Simulation summary

Crystal  Space group  Theory  Bandgap (r2SCAN, SOC included) [eV]
C12H16N2O2S  P-1  r2SCAN with spin–orbit coupling  3.89
RbAt  Fm-3m  r2SCAN with spin–orbit coupling  2.80
Pd2Sr3O6  C2/c  r2SCAN with spin–orbit coupling  1.79
SrFrAs  P4/nmm  r2SCAN with spin–orbit coupling  1.18